Relaxed structures from a DFT study of these cases:
- tetrakis(dimethylamido)hafnium adsorbed on a full inhibitor layer of pinacolborane (bound by HBpin + H* → BC6H12O2* + H2; 3.3 per nm²) on amorphous HfO2 with 6.7 OH per nm²
- the reaction Hf(NMe2)4 → HfC8H24N4(H)* (in which the surface's O-H bond parts, with what it took from the surface in brackets; Hf(NMe2)4 = tetrakis(dimethylamido)hafnium) at a full inhibitor layer of pinacolborane (bound by HBpin + H* → BC6H12O2* + H2; 3.3 per nm²) on amorphous HfO2 with 6.7 OH per nm²
- the reaction O-H* + Hf(NMe2)4 → O-Hf(NMe2)3* + HNMe2 (Hf(NMe2)4 = tetrakis(dimethylamido)hafnium) at a full inhibitor layer of pinacolborane (bound by HBpin + H* → BC6H12O2* + H2; 3.3 per nm²) on amorphous HfO2 with 6.7 OH per nm²
- the reaction O-[C6H12BO2]* + Hf(NMe2)4 → O-Hf(NMe2)3* + [C6H12BO2]NMe2 (Hf(NMe2)4 = tetrakis(dimethylamido)hafnium) at a full inhibitor layer of pinacolborane (bound by HBpin + H* → BC6H12O2* + H2; 3.3 per nm²) on amorphous HfO2 with 6.7 OH per nm²
- tetrakis(dimethylamido)hafnium adsorbed on a full inhibitor layer of pinacolborane (bound by HBpin + H* → BC6H12O2* + H2; 3.3 per nm²), less one molecule per cell, on amorphous HfO2 with 6.7 OH per nm²
- the reaction Hf(NMe2)4 → HfC8H24N4(H)* (in which the surface's O-H bond parts, with what it took from the surface in brackets; Hf(NMe2)4 = tetrakis(dimethylamido)hafnium) at a full inhibitor layer of pinacolborane (bound by HBpin + H* → BC6H12O2* + H2; 3.3 per nm²), less one molecule per cell, on amorphous HfO2 with 6.7 OH per nm²
- the reaction O-[C6H12BO2]* + Hf(NMe2)4 → O-Hf(NMe2)3* + [C6H12BO2]NMe2 (Hf(NMe2)4 = tetrakis(dimethylamido)hafnium) at a full inhibitor layer of pinacolborane (bound by HBpin + H* → BC6H12O2* + H2; 3.3 per nm²), less one molecule per cell, on amorphous HfO2 with 6.7 OH per nm²
- the reaction O-H* + Hf(NMe2)4 → O-Hf(NMe2)3* + HNMe2 (Hf(NMe2)4 = tetrakis(dimethylamido)hafnium) at a full inhibitor layer of pinacolborane (bound by HBpin + H* → BC6H12O2* + H2; 3.3 per nm²), less one molecule per cell, on amorphous HfO2 with 6.7 OH per nm²

They can include metastable forms and reference structures, such as a clean host or a free molecule. Learned potentials proposed many of the starting structures, and made any amorphous part.

A slab (B3C26H71Hf29N4O69), relaxed in r2SCAN+rVV10 with the first 49 atoms held:
202
Lattice="11.0452 0 0 -0.3012 10.8186 0 0 0 35" pbc="T T F"
H 3.936 6.808 6
O 4.147 7.473 6.655
H 0.503 1.544 7.021
H 2.618 3.776 7.005
O 1.034 0.885 7.479
O 1.971 3.436 7.627
H 6.892 8.544 7.691
O 1.544 9.102 7.869
O 9.528 8.735 8.066
Hf 3.057 7.979 8.209
H 4.377 10.627 8.22
O 2.018 6.307 8.3
O 4.565 9.685 8.311
O 6.901 8.257 8.61
Hf -0.088 9.996 8.559
O 10.165 4.413 8.75
Hf 2.333 1.742 8.914
O 4.261 1.958 8.916
Hf 1.026 4.792 8.981
H 6.879 6.044 8.958
O 9.872 0.572 9.287
O 6.962 5.309 9.578
O 7.571 2.533 9.751
Hf 8.725 8.243 9.782
O 1.72 0.124 9.932
Hf 5.617 9.168 10.042
O 1.548 3.061 10.13
Hf 8.717 4.309 10.109
O 3.958 7.954 10.117
Hf 5.618 2.347 10.356
O 9.403 6.454 10.389
O 10.53 9.066 10.431
O 5.564 0.263 10.567
Hf 8.797 1.012 10.78
O 7.66 9.826 10.836
O 0.983 5.385 10.872
O 5.046 4.194 10.951
O 6.887 7.56 10.973
O 9.74 2.813 11.216
Hf 6.206 5.764 11.69
O 1.466 8.172 11.661
Hf 0.733 10.249 11.7
Hf -0.152 6.857 11.828
Hf 0.517 3.438 11.92
O 7.726 4.499 11.956
O 4.279 2.079 12.061
O 6.846 1.814 12.203
Hf 3.387 7.977 12.179
O 5.192 9.052 12.168
O 9.963 0.175 12.266
O 0.996 1.486 12.352
O 4.193 6.124 12.356
Hf 5.156 0.3 12.635
O 10.285 5.047 12.595
O 2.788 10.186 12.554
Hf 7.385 8.703 12.739
Hf 4.052 3.961 12.841
O 9.398 8.104 12.784
O 2.077 3.986 13.128
O 6.76 6.883 13.466
O 6.713 10.471 13.474
Hf 7.5 3.146 13.581
O 5.82 4.3 13.648
O 0.451 9.907 13.73
O 0.367 6.905 13.921
Hf 10.789 1.061 13.996
O -0.058 3.168 14.176
O 3.02 8.108 14.249
O 8.869 1.742 14.295
O 4.49 0.015 14.541
Hf 10.266 5.186 14.577
Hf 10.165 8.59 14.734
O 3.839 2.736 14.838
O 8.302 4.729 14.825
O 7.932 8.756 14.838
Hf 2.259 10.072 14.755
O 6.544 1.889 15.004
H 5.781 4.889 15.011
O 3.265 5.156 15.048
Hf 7.897 0.145 15.139
O 1.557 1.217 15.079
Hf 1.856 3.322 15.066
Hf 7.451 6.668 15.342
O 9.617 10.51 15.393
Hf 1.989 6.824 15.461
O 9.471 6.849 15.654
O 0.811 5.088 15.774
Hf 4.865 1.435 15.938
O 5.863 5.392 15.908
O 0.995 8.638 15.879
O 6.531 0.079 16.736
O 3.108 10.785 16.71
Hf 4.115 4.961 16.867
O 6.747 7.611 17.022
H 8.677 2.026 17.065
O 2.453 3.57 17.186
O 3.025 6.576 17.177
H 6.093 10.067 17.211
O 0.204 2.822 17.271
H 2.765 0.116 17.406
O 4.993 2.947 17.391
H 9.703 0.666 17.585
H 9.131 4.308 17.641
C 9.244 1.603 17.901
B 1.378 3.22 17.894
H 0.945 0.598 18.227
H 5.59 2.937 18.15
B 7.271 7.779 18.213
C 10.268 2.627 18.328
H 9.795 8.859 18.488
C 9.594 3.97 18.57
H 2.847 8.426 18.619
H 8.528 1.411 18.704
H 10.552 7.302 18.769
H 10.316 4.729 18.877
O 8.055 6.842 18.895
O 4.769 5.302 18.971
H 1.674 6.386 18.987
O 7.149 8.965 18.959
C 0.713 0.78 19.28
O 1.301 3.095 19.273
H 8.802 3.904 19.318
C 10.029 8.122 19.261
C 0.172 2.194 19.481
H 0.002 0.02 19.593
H 3.917 6.61 19.604
C 3.08 8.48 19.685
H 4.01 9.033 19.815
H 1.621 0.663 19.878
O 5.835 3.395 19.927
C 8.758 7.577 19.907
B 5.064 4.538 19.988
C 1.98 6.351 20.036
H 10.699 8.582 19.992
H 8.924 10.478 20.007
H 6.376 0.851 20.165
H 4.636 1.072 20.239
N 3.237 7.109 20.214
C 7.741 8.707 20.244
H 2.278 8.985 20.224
H 2.138 5.296 20.288
H 3.088 2.67 20.537
H 1.193 6.785 20.664
C 5.561 1.201 20.8
H 9.833 5.928 20.762
H 6.221 7.285 20.836
C 8.387 9.961 20.796
C 10.677 2.368 20.879
H 10.308 3.379 21.05
H 9.861 1.664 21.051
H 7.915 2.505 21.108
C 9.086 6.662 21.068
H 5.823 8.994 21.096
C 5.799 2.66 21.155
C 6.619 8.251 21.16
H 7.637 10.64 21.203
O 4.583 4.709 21.36
H 8.2 6.122 21.401
H 0.416 2.15 21.606
C 3.277 2.704 21.609
H 9.087 9.714 21.599
H 5.525 0.579 21.697
C 7.156 2.829 21.818
C 4.617 3.321 21.94
H 0.716 4.85 21.864
H 9.49 7.231 21.91
H 3.212 1.692 22.014
H 2.853 10.242 21.986
H 2.494 3.303 22.069
H 7.355 3.874 22.064
H 6.943 8.181 22.196
Hf 3.434 6.562 22.41
H 0.638 9.187 22.398
H 4.304 9.405 22.563
H 7.249 2.227 22.724
H 6.494 5.714 22.817
C 3.247 9.583 22.774
C 0.777 4.894 22.949
N 2.521 8.335 22.859
C 1.133 8.583 23.178
H 0.656 3.868 23.327
H -0.089 5.469 23.316
H 0.585 7.646 23.277
C 4.817 3.342 23.437
N 2.027 5.468 23.393
H 5.747 3.809 23.738
C 6.307 6.274 23.732
N 4.983 6.857 23.731
H 3.19 10.143 23.723
H 4.828 2.306 23.787
H 7.089 7.042 23.819
H 3.983 3.848 23.922
H 1.031 9.143 24.122
H 6.446 5.597 24.589
C 2.077 5.443 24.847
C 4.845 7.684 24.919
H 5.578 8.507 24.918
H 3.847 8.114 24.987
H 1.967 4.416 25.227
H 3.022 5.838 25.22
H 1.261 6.038 25.283
H 5.03 7.099 25.834

A slab (B3C26H71Hf29N4O69), relaxed in r2SCAN+rVV10 with the first 49 atoms held:
202
Lattice="11.0452 0 0 -0.3012 10.8186 0 0 0 35" pbc="T T F"
H 3.936 6.808 6
O 4.147 7.473 6.655
H 0.503 1.544 7.021
H 2.618 3.776 7.005
O 1.034 0.885 7.479
O 1.971 3.436 7.627
H 6.892 8.544 7.691
O 1.544 9.102 7.869
O 9.528 8.735 8.066
Hf 3.057 7.979 8.209
H 4.377 10.627 8.22
O 2.018 6.307 8.3
O 4.565 9.685 8.311
O 6.901 8.257 8.61
Hf -0.088 9.996 8.559
O 10.165 4.413 8.75
Hf 2.333 1.742 8.914
O 4.261 1.958 8.916
Hf 1.026 4.792 8.981
H 6.879 6.044 8.958
O 9.872 0.572 9.287
O 6.962 5.309 9.578
O 7.571 2.533 9.751
Hf 8.725 8.243 9.782
O 1.72 0.124 9.932
Hf 5.617 9.168 10.042
O 1.548 3.061 10.13
Hf 8.717 4.309 10.109
O 3.958 7.954 10.117
Hf 5.618 2.347 10.356
O 9.403 6.454 10.389
O 10.53 9.066 10.431
O 5.564 0.263 10.567
Hf 8.797 1.012 10.78
O 7.66 9.826 10.836
O 0.983 5.385 10.872
O 5.046 4.194 10.951
O 6.887 7.56 10.973
O 9.74 2.813 11.216
Hf 6.206 5.764 11.69
O 1.466 8.172 11.661
Hf 0.733 10.249 11.7
Hf -0.152 6.857 11.828
Hf 0.517 3.438 11.92
O 7.726 4.499 11.956
O 4.279 2.079 12.061
O 6.846 1.814 12.203
Hf 3.387 7.977 12.179
O 5.192 9.052 12.168
O 9.973 0.184 12.254
O 1.005 1.495 12.343
O 4.17 6.116 12.358
Hf 5.161 0.296 12.639
O 10.278 5.043 12.576
O 2.789 10.192 12.565
Hf 4.046 3.952 12.827
O 9.401 8.103 12.814
Hf 7.377 8.684 12.757
O 2.074 4.028 13.176
O 6.723 6.884 13.466
O 6.724 10.469 13.473
Hf 7.453 3.155 13.584
O 5.782 4.314 13.663
O 0.444 9.903 13.721
O 0.416 6.866 13.902
Hf 10.781 1.077 13.983
O -0.053 3.167 14.18
O 3.035 8.095 14.243
O 8.855 1.77 14.292
O 4.497 0.014 14.554
Hf 10.263 5.166 14.552
Hf 2.248 10.09 14.745
O 8.266 4.76 14.75
Hf 10.152 8.613 14.763
O 3.828 2.737 14.852
O 7.89 8.728 14.881
O 6.535 1.891 15.022
Hf 7.899 0.15 15.141
O 1.554 1.208 15.057
Hf 1.858 3.33 15.121
H 5.578 5.037 15.2
O 3.226 5.152 15.279
O 9.607 10.529 15.341
Hf 7.466 6.613 15.355
Hf 1.96 6.793 15.374
O 9.505 6.826 15.577
O 0.778 5.066 15.788
O 1.004 8.628 15.836
Hf 4.849 1.45 15.942
O 5.767 5.496 16.07
H 9.138 4.038 16.542
O 3.34 0.038 16.718
O 6.505 0.028 16.695
H 8.492 2.034 17.02
H 6.053 10.003 17.135
Hf 4.066 4.878 17.182
O 2.915 6.663 17.247
H 2.61 0.336 17.272
O 0.193 2.662 17.335
O 2.4 3.502 17.292
O 7.385 7.23 17.291
O 5.039 2.952 17.449
C 9.435 4.246 17.567
H 10.106 5.098 17.611
H 0.236 7.221 17.684
H 4.399 9.017 17.747
O 9.018 8.945 17.794
H 0.589 9.434 17.819
B 1.226 3.361 17.948
H 9.431 0.884 17.99
C 9.013 1.883 17.971
H 5.228 7.476 18.041
B 8.424 7.697 17.975
H 0.051 0.117 18.14
C 10.046 2.976 18.115
H 8.514 4.499 18.094
H 2.957 7.174 18.09
H 5.544 2.927 18.279
C 4.836 8.37 18.52
C 0.016 9.973 18.572
H 8.258 1.992 18.75
C 0.346 7.147 18.765
H 5.717 8.881 18.937
H 5.05 0.77 18.954
H 0.474 6.102 19.044
O 9.021 7.006 19.02
C 9.841 9.178 18.969
H 6.797 0.579 19.094
O 4.28 5.21 19.147
H 1.25 7.677 19.055
O 0.893 3.819 19.201
H 2.798 9.815 19.208
H 6.795 5.447 19.288
C 10.647 3.211 19.531
C 10.183 7.739 19.452
N 3.833 8.019 19.515
H 0.639 10.14 19.451
H 8.514 10.76 19.579
C 5.867 0.612 19.655
H 3.496 2.5 19.661
H 0.57 1.296 19.816
H 9.697 5.115 19.905
C 3.104 9.156 20.029
C 8.943 9.856 19.994
O 6.168 2.97 20.091
H 5.422 10.466 20.124
H 3.185 0.829 20.175
H 6.674 6.94 20.223
C 10.938 1.964 20.336
C 6.905 5.87 20.281
H 8.12 9.189 20.258
H 8.777 3.699 20.404
C 9.78 4.132 20.354
C 3.366 1.843 20.524
H 10.019 1.428 20.56
H 7.937 5.798 20.602
H 2.201 8.825 20.552
C 5.915 1.657 20.722
Hf 4.091 6.414 20.802
H 3.681 9.746 20.75
H 9.482 10.108 20.908
B 5.599 3.854 20.973
C 10.337 7.616 20.957
H 6.041 8.9 20.963
H 8.011 1.53 21.118
H 2.488 2.172 21.071
H 2.123 4.146 21.226
H 10.696 6.62 21.209
H 0.348 2.257 21.284
N 6.024 5.212 21.254
H 0.037 8.328 21.314
H 10.156 4.219 21.372
C 4.562 1.907 21.454
H 9.401 7.8 21.485
C 7.08 1.436 21.676
O 4.715 3.3 21.853
N 2.46 6.069 21.986
C 5.945 8.693 22.028
H 7.052 0.443 22.123
C 1.883 4.746 22.099
H 0.789 4.805 22.163
N 4.95 7.691 22.28
H 6.956 8.409 22.39
H 4.194 0.036 22.467
H 7.084 2.179 22.477
H 5.708 9.64 22.538
H 7.515 4.644 22.648
C 6.623 5.28 22.606
C 4.328 1.091 22.708
H 6.915 6.305 22.81
H 2.3 7.952 22.916
H 2.234 4.221 23.003
C 1.916 6.935 23.012
H 0.822 6.972 22.961
H 3.416 1.446 23.189
H 5.15 1.188 23.417
H 5.908 4.953 23.355
C 4.834 7.529 23.716
H 2.166 6.576 24.022
H 4.261 6.641 23.978
H 5.818 7.442 24.206
H 4.338 8.396 24.184

A slab (B2C18H53Hf29N3O67), relaxed in r2SCAN+rVV10 with the first 49 atoms held:
172
Lattice="11.0452 0 0 -0.3012 10.8186 0 0 0 35" pbc="T T F"
H 3.936 6.808 6
O 4.147 7.473 6.655
H 0.503 1.544 7.021
H 2.618 3.776 7.005
O 1.034 0.885 7.479
O 1.971 3.436 7.627
H 6.892 8.544 7.691
O 1.544 9.102 7.869
O 9.528 8.735 8.066
Hf 3.057 7.979 8.209
H 4.377 10.627 8.22
O 2.018 6.307 8.3
O 4.565 9.685 8.311
O 6.901 8.257 8.61
Hf -0.088 9.996 8.559
O 10.165 4.413 8.75
Hf 2.333 1.742 8.914
O 4.261 1.958 8.916
Hf 1.026 4.792 8.981
H 6.879 6.044 8.958
O 9.872 0.572 9.287
O 6.962 5.309 9.578
O 7.571 2.533 9.751
Hf 8.725 8.243 9.782
O 1.72 0.124 9.932
Hf 5.617 9.168 10.042
O 1.548 3.061 10.13
Hf 8.717 4.309 10.109
O 3.958 7.954 10.117
Hf 5.618 2.347 10.356
O 9.403 6.454 10.389
O 10.53 9.066 10.431
O 5.564 0.263 10.567
Hf 8.797 1.012 10.78
O 7.66 9.826 10.836
O 0.983 5.385 10.872
O 5.046 4.194 10.951
O 6.887 7.56 10.973
O 9.74 2.813 11.216
Hf 6.206 5.764 11.69
O 1.466 8.172 11.661
Hf 0.733 10.249 11.7
Hf -0.152 6.857 11.828
Hf 0.517 3.438 11.92
O 7.726 4.499 11.956
O 4.279 2.079 12.061
O 6.846 1.814 12.203
Hf 3.387 7.977 12.179
O 5.192 9.052 12.168
O 9.963 0.182 12.258
O 0.994 1.487 12.338
O 4.171 6.114 12.348
Hf 5.174 0.298 12.639
O 10.282 5.043 12.575
O 2.788 10.193 12.558
Hf 4.041 3.965 12.813
O 9.398 8.103 12.822
Hf 7.377 8.673 12.764
O 2.078 3.974 13.165
O 6.74 6.872 13.469
O 6.725 10.457 13.492
Hf 7.469 3.143 13.587
O 5.788 4.299 13.64
O 0.439 9.901 13.722
O 0.413 6.869 13.895
Hf 10.778 1.07 13.982
O -0.063 3.163 14.177
O 3.025 8.109 14.235
O 8.854 1.756 14.303
O 4.489 0.029 14.546
Hf 10.264 5.158 14.553
Hf 2.246 10.09 14.739
O 8.28 4.745 14.759
Hf 10.154 8.612 14.772
O 7.886 8.719 14.911
O 1.563 1.216 15.04
O 6.526 1.875 15.008
O 3.854 2.792 14.969
H 5.683 4.998 14.999
Hf 1.848 3.323 15.123
O 3.215 5.199 15.147
Hf 7.901 0.146 15.161
Hf 7.496 6.621 15.385
Hf 1.947 6.807 15.363
O 9.607 10.524 15.358
O 9.526 6.821 15.586
O 0.783 5.069 15.785
O 0.997 8.633 15.845
O 5.811 5.436 15.912
Hf 4.863 1.411 15.97
H 9.1 4.081 16.67
O 3.048 10.807 16.699
O 6.542 0.078 16.758
Hf 4.156 4.816 16.963
H 8.482 2.051 17.162
O 2.416 3.54 17.246
O 3.015 6.653 17.183
H 2.661 0.2 17.338
H 6.152 10.101 17.292
O 0.204 2.704 17.352
O 7.376 7.08 17.358
O 5.056 2.896 17.462
C 9.438 4.27 17.689
H 10.106 5.125 17.714
H 0.142 7.159 17.806
B 1.258 3.407 17.931
O 8.926 8.835 17.913
H 0.468 9.356 17.903
H 3.029 7.208 17.981
H 4.414 9.309 17.981
H 9.481 0.902 18.066
C 9.054 1.897 18.082
B 8.353 7.579 18.12
H 11.005 0.047 18.249
C 10.084 2.999 18.194
H 5.514 2.952 18.304
H 8.543 4.518 18.264
H 5.524 7.99 18.404
C -0.086 9.897 18.668
O 4.655 5.226 18.845
C 4.896 8.786 18.82
H 8.339 1.965 18.905
C 0.264 7.104 18.889
C 9.738 9.112 19.084
O 0.971 3.868 19.189
H 0.41 6.066 19.181
O 8.922 6.936 19.214
H 1.169 7.65 19.163
H 5.564 9.499 19.337
H 0.553 10.052 19.538
C 10.765 3.209 19.58
C 10.1 7.69 19.599
H 2.666 9.956 19.59
H 8.38 10.698 19.635
H 0.821 1.356 19.688
N 3.891 8.248 19.73
H 9.665 5.021 20.07
C 8.825 9.815 20.085
C 0.131 1.936 20.295
C 3.125 9.305 20.346
Hf 4.416 6.377 20.382
H 8.015 9.14 20.37
H 10.313 1.319 20.535
C 9.952 4.073 20.513
H 9.038 3.536 20.78
H 6.874 4.786 20.898
H 2.326 8.893 20.967
H 3.753 9.952 20.981
H 9.361 10.108 20.988
H 2.587 3.794 21.068
C 10.318 7.616 21.101
H 0.635 2.204 21.224
H 10.505 4.252 21.435
H 10.683 6.629 21.383
H 0.034 8.343 21.397
H 8.089 5.896 21.513
N 6.122 6.662 21.457
C 7.051 5.569 21.644
H 9.407 7.824 21.659
N 3.075 5.71 21.754
C 2.489 4.408 21.963
H 1.416 4.482 22.192
H 5.656 8.565 22.206
H 7.364 8.138 22.324
C 6.343 7.734 22.397
H 6.962 5.111 22.644
H 2.962 3.886 22.81
H 3.462 7.507 22.791
C 2.942 6.551 22.927
H 1.888 6.787 23.14
H 6.203 7.414 23.443
H 3.364 6.075 23.826

A molecule (BC8H18NO2), relaxed in r2SCAN+rVV10:
30
BC8H18NO2
B 0.373 0.947 0.12
O -0.492 0.346 1.02
C -0.977 -0.856 0.371
C -1.234 -1.912 1.426
C -2.272 -0.489 -0.343
C 0.185 -1.187 -0.622
C -0.245 -1.882 -1.898
C 1.326 -1.948 0.043
O 0.687 0.132 -0.954
H -1.51 -2.86 0.96
H -2.059 -1.596 2.067
H -0.358 -2.07 2.052
H -2.965 -0.066 0.385
H -2.091 0.258 -1.119
H -2.741 -1.361 -0.801
H -0.715 -2.841 -1.672
H -0.946 -1.273 -2.465
H 0.628 -2.071 -2.523
H 1.629 -1.463 0.972
H 1.046 -2.98 0.261
H 2.181 -1.957 -0.634
C 1.829 2.827 -0.638
N 0.877 2.244 0.28
C 0.478 3.103 1.371
H 2.753 3.11 -0.12
H 2.074 2.111 -1.42
H 1.421 3.731 -1.106
H 1.34 3.388 1.986
H -0.243 2.588 2.002
H 0.019 4.027 0.997
